Q: What does r²SCAN give for ordered ScGa1.5Al0.5 (P6_3/mmc)?
A: The number of electrons in occupied 3d states per Sc atom is 1.9, the DOS-weighted average of E − EF over occupied Sc 3d states is -1.58 eV, the number of electrons in occupied 4s states per Ga atom is 1.0, the DOS-weighted average of E − EF over occupied Ga 4s states is -6.95 eV, the number of electrons in occupied 4p states per Ga atom is 2.4 and the DOS-weighted average of E − EF over occupied Ga 4p states is -3.75 eV.

Q: What does r2SCAN+rVV10 give for RaSrCl4 (P4/mmm)?
A: The number of electrons in occupied 3p states per Cl atom is 5.8 and the occupied Cl 3p band centre relative to the VBM is -1.04 eV.

Task: estimate the r²SCAN result for MnRhCu14 (Amm2).
Answer: number of electrons in occupied 3d states per Mn atom 5.6, DOS-weighted average of E − EF over occupied Mn 3d states -3.22 eV, number of electrons in occupied 4d states per Rh atom 8.7, DOS-weighted average of E − EF over occupied Rh 4d states -2.49 eV, number of electrons in occupied 3d states per Cu atom 9.8 and DOS-weighted average of E − EF over occupied Cu 3d states -2.96 eV

Task: estimate the r²SCAN result for Na2Cu2ZrSe4 (C2/m).
Answer: number of electrons in occupied 3d states per Cu atom 9.7, DOS-weighted average of E − EF over occupied Cu 3d states -2.53 eV, number of electrons in occupied 4d states per Zr atom 2.7, number of electrons in occupied 4p states per Se atom 4.9 and DOS-weighted average of E − EF over occupied Se 4p states -3.63 eV

Task: estimate the r²SCAN result for Sc3MgZn (Cmcm).
Answer: number of electrons in occupied 3d states per Sc atom 2.0, DOS-weighted average of E − EF over occupied Sc 3d states -1.04 eV, number of electrons in occupied 3d states per Zn atom 9.9 and DOS-weighted average of E − EF over occupied Zn 3d states -6.90 eV

Q: What does r²SCAN give for SrIr4Si2 (P4_2/mnm)?
A: The number of electrons in occupied 5d states per Ir atom is 8.1, the DOS-weighted average of E − EF over occupied Ir 5d states is -3.25 eV, the number of electrons in occupied 3p states per Si atom is 2.9 and the DOS-weighted average of E − EF over occupied Si 3p states is -4.22 eV.

Q: What does r²SCAN give for K2SbF5 (Cmcm)?
A: The number of electrons in occupied 3p states per K atom is 6.0, the occupied K 3p band centre relative to the VBM is -11.39 eV, the number of electrons in occupied 5s states per Sb atom is 1.6, the occupied Sb 5s band centre relative to the VBM is -5.23 eV, the number of electrons in occupied 5p states per Sb atom is 1.3 and the occupied Sb 5p band centre relative to the VBM is -3.74 eV.

Task: estimate the r2SCAN+U result for NiMn2(PO4)3 (C2).
Answer: number of electrons in occupied 2p states per O atom 5.1 and occupied O 2p band centre relative to the VBM -3.92 eV

Task: estimate the r²SCAN result for Sr2Pd2Ga (C2/c).
Answer: number of electrons in occupied 4d states per Pd atom 9.5, DOS-weighted average of E − EF over occupied Pd 4d states -3.08 eV, number of electrons in occupied 4s states per Ga atom 1.5, DOS-weighted average of E − EF over occupied Ga 4s states -6.17 eV, number of electrons in occupied 4p states per Ga atom 2.7 and DOS-weighted average of E − EF over occupied Ga 4p states -2.16 eV

Task: estimate the r²SCAN result for La2ScPt4Zn3 (P-4m2).
Answer: number of electrons in occupied 5d states per La atom 2.2, DOS-weighted average of E − EF over occupied La 5d states -2.81 eV, number of electrons in occupied 4f states per La atom 0.2, DOS-weighted average of E − EF over occupied La 4f states -2.23 eV, number of electrons in occupied 3d states per Sc atom 1.8 and DOS-weighted average of E − EF over occupied Sc 3d states -2.49 eV

Task: estimate the r²SCAN result for LaSeS (P4/nmm).
Answer: number of electrons in occupied 5d states per La atom 1.8, number of electrons in occupied 4f states per La atom 0.2, DOS-weighted average of E − EF over occupied La 4f states -2.58 eV, number of electrons in occupied 4p states per Se atom 4.2, DOS-weighted average of E − EF over occupied Se 4p states -3.52 eV and number of electrons in occupied 3p states per S atom 4.7

Task: estimate the r2SCAN+rVV10 result for Sb4O5F2 (P2_1).
Answer: number of electrons in occupied 2p states per F atom 5.6 and occupied F 2p band centre relative to the VBM -4.23 eV

Q: What does r²SCAN give for HfNbSb (Pmmn)?
A: The number of electrons in occupied 5d states per Hf atom is 3.2, the DOS-weighted average of E − EF over occupied Hf 5d states is -2.37 eV, the number of electrons in occupied 4d states per Nb atom is 4.4, the DOS-weighted average of E − EF over occupied Nb 4d states is -2.27 eV, the number of electrons in occupied 5s states per Sb atom is 1.4 and the DOS-weighted average of E − EF over occupied Sb 5s states is -10.83 eV.

Q: What does r2SCAN+rVV10 give for BaCoPuSe3 (Cmcm)?
A: The number of electrons in occupied 5p states per Ba atom is 6.0, the DOS-weighted average of E − EF over occupied Ba 5p states is -13.81 eV, the number of electrons in occupied 3d states per Co atom is 7.7, the DOS-weighted average of E − EF over occupied Co 3d states is -2.10 eV, the number of electrons in occupied 6d states per Pu atom is 2.3 and the number of electrons in occupied 5f states per Pu atom is 5.4.

Q: What does r²SCAN give for MnIr2 (Pnma)?
A: The number of electrons in occupied 3d states per Mn atom is 5.6, the DOS-weighted average of E − EF over occupied Mn 3d states is -2.93 eV, the number of electrons in occupied 5d states per Ir atom is 7.9 and the DOS-weighted average of E − EF over occupied Ir 5d states is -3.72 eV.

Q: What does r²SCAN give for BaPd4Ge (C2/m)?
A: The number of electrons in occupied 4p states per Ge atom is 2.7 and the DOS-weighted average of E − EF over occupied Ge 4p states is -3.80 eV.